DFT results

r²SCAN+rVV10 on rescaled rev-vdW-DF2 geometries predicts that atomic P on the Al-terminated Al3Ti(110) surface (1.4 P atoms/nm², most stable site) (remark: the same calculation in rev-vdW-DF2 missed its lab check on pure metals) has an adsorption energy (P taken from gaseous PH3 minus 3/2 H2, negative if exothermic) of -0.92 eV.
RPBE-D3(0) on r²SCAN+rVV10 geometries predicts that one CH4 molecule on free-standing graphene with a 16-atom hole (four rings, fused as in pyrene) whose 10 rim atoms are replaced by O (remark: r2SCAN+rVV10 missed its lab check on the few such cases measured) has an adsorption energy (in its physisorption well, negative if bound) of -0.122 eV.
BEEF-vdW on rescaled rev-vdW-DF2 geometries gives the surface-bound O atom on the Sc-terminated ScSi(010) slab (axes c < a < b, 1.7 O atoms/nm², most stable site) (remark: the same calculation in rev-vdW-DF2 missed its lab check on pure metals) an adsorption energy (O taken from gaseous H2O minus H2, negative if exothermic) of -1.42 eV.
RPBE//r²SCAN+rVV10 gives the reaction GaCH3(g) → GaCH3* (adsorption of a growth species) on c(4×4)β reconstruction of clean AlAs(001) (1.28 nm² cell) (remark: not checked against measurements; a bond of the slab itself opens) an adsorption energy (negative if bound) of -1.18 eV.